First-principles data

Calculations on YTe3 (space group Cmcm) with r2SCAN+rVV10 yield a volume of 30 Å³ per atom.
With r2SCANh, we obtain for Bi3GaNbO36Ta11 (space group P1, triclinic) an energy of formation of -2.8 eV per atom.